Calculations on tungstia (WO₃) (space group P2₁/c) with PET-OMat-S (machine-learned potential) (remark: doubtful; without LO-TO splitting) yield a top optical phonon of 1008 cm⁻¹. Calculations on GaAl₂As₃ (space group C222₁) with GGA-PBEsol (remark: without LO-TO splitting) yield a top optical phonon of 377 cm⁻¹.